Within r2SCAN0, In2GaN3 (P3m1) is found to have a calculated smallest direct gap of 1.988 eV.